{"formula": "La4P3F", "sg": "Cmmm", "case": "S_P (site 2 of 2), 1 in 12", "xc": "PET-MAD-S 1.6 (machine-learned potential)", "substitutional energy [eV]": -1.27}
{"formula": "Zr5Ge3N", "sg": "P6_3/mcm", "case": "P_N, 1 in 4", "xc": "HSE06", "substitutional energy [eV]": 1.25}
{"formula": "YRuSn3", "sg": "I4mm", "case": "Ta_Y, 1 in 5", "xc": "PBEsol", "substitutional energy [eV]": 4.42}
{"formula": "W2Mo4C5Si", "sg": "P3m1", "case": "Sb substituting for Si, 1 in 4", "xc": "r2SCAN+SOC", "remark": "doubtful: it includes the strain energy of another functional's geometry", "substitutional energy [eV]": 2.51}
{"formula": "CsCl-type PdCu", "case": "Re_Pd, 1 in 16", "xc": "mBEEF", "remark": "doubtful: it includes the strain energy of another functional's geometry", "substitutional energy [eV]": 2.25}
{"formula": "Na2AgP", "sg": "Cmcm", "case": "Pb_Na, 1 in 16", "xc": "MACE-MPA-0 (machine-learned potential)", "substitutional energy [eV]": 1.00}
{"formula": "Ba3Mg4Zn4", "sg": "I-42m", "case": "La_Ba, 1 in 9", "xc": "r²SCAN", "substitutional energy [eV]": -0.07}
{"formula": "Ir5Al", "sg": "Cmmm", "case": "Fe_Ir (site 1 of 3), 1 in 30", "xc": "LDA", "remark": "doubtful: it includes the strain energy of another functional's geometry", "substitutional energy [eV]": 0.38}